DFT results

Within r2SCAN on HSE06 geometries, a complex of a N dopant on an O site and a Ga dopant on a Zr site in monoclinic zirconium(IV) oxide (charge +1, spin 1/2, on the O site with 3 Zr at a mean 2.09 Å, about C1 symmetry, nucleus: Zr with 7 O at 2.02 to 2.37 Å, 3.29 Å from the atom with the most spin) (remark: this charge is never the stable one; the isotropic part lacks core polarization; in a test radical the isotropic part was over 25% off the all-electron value) is found to have an axial ⁹¹Zr hyperfine coupling b (A∥ = a + 2b) of -2.00 MHz.